At the LAK on r²SCAN geometries level, ZnO:P (P6₃mc) with [P] = 5.9×10²⁰ cm⁻³ (1.39% of Zn sites) (periodic doping, neutral charge state, lattice vectors held at pristine r2SCAN values, 3m symmetry at the dopant, SOC off) (remark: not checked against measurements) shows a ΔE_VBM (doped minus undoped, host cores aligned) of 0.015 eV, a remaining spectral weight at the top of the valence band of 87 %, a P contribution to the valence band maximum of 0.0 %, a host-core-aligned shift of the conduction band minimum (CBM) with doping of -0.090 eV, an unfolded spectral weight of the conduction band minimum of 96 % and a P-projected weight of the conduction-band edge of 0.6 %.
According to r²SCAN+rVV10, the reaction Si(SiH3)4(g) + H* → Si(SiH3)3* + SiH4(g) (exchange with a surface group; the two bonds swap partners) at a surface Ge atom on Ge(001)-(2×1)-H surface (2.56 nm² surface cell) has a ΔZPE_ads before reaction of 0.01 eV and a ZPE(separated products) − ZPE(separated reactants) of -0.03 eV.
At the r²SCAN+rVV10//rev-vdW-DF2 level, the reaction CH3CH(CH3)OH* → CH3CH(CH2)OH* + H* on Mo(110) precovered with 4.5 N(CH3)2 per nm² (1.12 nm² cell) (remark: the same calculation in rev-vdW-DF2 missed its lab check on clean surfaces' barriers; the layer rearranges into a higher form than its reference, and a lower one may exist; it binds differently on the clean surface) shows a transition-state energy relative to that on the clean surface, both referenced to the gas phase of 1.00 eV.
According to DFT-r2SCAN, the Si_As–H_i pair in cubic BAs in No. 216 (charge 0, Cs symmetry, atom: the defect's H, with 1 B and 1 Si as neighbours) has a largest eigenvalue of the on-site force-constant matrix (all other atoms held fixed) of 24.2 eV/Å², an intermediate principal value of the onsite force-constant tensor Φii (all other atoms clamped) of 3.00 eV/Å², an on-site force constant along the softest direction (all other atoms fixed) of 0.67 eV/Å² and a ΔZPE (H − D, harmonic approximation) of 68 meV.
According to LAK on r²SCAN geometries, a Ga atom (bonded to 4 O; 3.07 Å from the defect) at an O vacancy holding one H (charge +1; as H on metal; the missing O was bonded to 1 In, 1 Ga and 1 Zn; nearest metals Ga at 1.8 Å, In at 2.1 Å, Zn at 2.3 Å, Ga at 3.1 Å and In at 3.7 Å) in amorphous 3:2:1 indium-gallium-zinc oxide (remark: such values missed their lab check; a learned potential made the glass) has a ⁷¹Ga quadrupolar coupling constant C_Q of -20.9 MHz.
At the rev-vdW-DF2 with HSE06 band edges level, the point defect B_i in galena (PbS) (μi = μi(pure element) for every species) (remark: a lower state may be missing; not checked against measurements) shows a defect formation energy E^f for a mid-gap Fermi level of 2.11 eV and a most stable charge state with the Fermi level at midgap of 3 e.
According to DFT-r2SCAN, interstitial O atom in the vicinity of the a-HfO2/a-InGaZnO4 interface (6.1 Å into the amorphous InGaZnO4 from interface 1, bonded to 1 In + 1 O + 1 Zn at charge 0, bonded to 3 Ga + 1 In at charge -2) (remark: one site in one model; one charge is only metastable; the glass itself may hold the carrier; the same calculation in HSE06 missed its lab check) has a thermodynamic transition level ε(0/-1) relative to the valence band maximum of amorphous InGaZnO4 of 1.52 eV.
According to DFT-r2SCAN, an O atom (bonded to 3 In and 1 Zn; 3.77 Å from the defect) at interstitial H (charge -1; as a hydroxyl; nearest metals Zn at 2.5 Å, Zn at 2.6 Å, Zn at 2.6 Å, Zn at 2.6 Å and In at 2.7 Å) in amorphous 1:1:2 indium-gallium-zinc oxide (remark: such values missed their lab check; a learned potential made the glass; it may ionize in a larger cell; metals trap two of the electrons, and in HSE06 such forms are almost never as stable as charge +1; includes a lasting rearrangement of the glass) has a ¹⁷O quadrupolar coupling constant C_Q of 1.83 MHz and a quadrupolar asymmetry parameter ηQ of 0.49.